* near-interfacial V_O defect containing 2 added H atoms, m-HfO2(001) on a-SiO2, 6.2 Å into the amorphous SiO2 from interface 1: HISS (remark: one site in one model; the passivant doesn't stay bonded at the defect; includes a wider rearrangement of the stack; an unsure charge correction; the same calculation in HSE06 missed its lab check) transition level above valence band of monoclinic HfO2 (+4/0) 3.71 eV